Computed values

K2Cu3PdF12 (C2) | r2SCAN | energy above hull (E_hull): 30 meV/atom | cohesive energy: 3.61 eV per atom | D_calc: 3.64 g/cm³
Zr9Re4B (P63/mmc) | r2SCAN | atomic volume: 19.3 Å³ per atom
CsBa2Ti2F11 (I-4m2) | r²SCAN+U | saturation magnetisation μ_0M_s: 0.082 T
monoclinic Li5SbO5 (C2/m) | HSE06 | computed energy band gap: 4.96 eV